Calculated properties

With HSE06-D3(BJ)//r2SCAN+rVV10 with a ωB97M-V cluster correction, we obtain for the etch step (*O)3SiF + HCl(g) + H2O(g) → (*O)2SiClF + *OH + H2O(g) (HCl breaking the Si-O back bond, with H2O as the proton's relay) on SiO2 (amorphous, OH surface density 4.1/nm²) (at the Si that starts bonded to F at 1.58, O at 1.60, O at 1.61 and O at 1.63 Å, whose 1.63 Å bond breaks, 1.45 nm² cell) (remark: r2SCAN+rVV10 missed its lab check on barriers; a lower path may exist; one patch of a glass that a learned potential made; one site of one small amorphous model; the reference surface relaxed to a lower form; the surface is metastable, as it has a lower form) an activation barrier (from the adsorbed state) of 1.03 eV, a transition-state energy (relative to the separated reactants) of 0.18 eV, a reverse barrier (from the adsorbed products) of 1.59 eV and an overall barrier (largest rise from any state to a later one, desorption included) of 1.09 eV.